First-principles data

r2SCAN on HSE06 geometries predicts that the vacancy-In pair (Vac_Ga–In_Ga) in wurtzite GaN (charge -1, spin 1, about Cs symmetry, nucleus: Ga with 4 N at 1.87 to 1.97 Å, 3.86 Å from the atom with the most spin) (remark: the isotropic part lacks core polarization; in a test radical the isotropic part was over 25% off the all-electron value) has a Fermi contact term for ⁶⁹Ga of -7.72 MHz and an axial hyperfine coupling constant b of ⁶⁹Ga (with A∥ = a + 2b) of 0.17 MHz.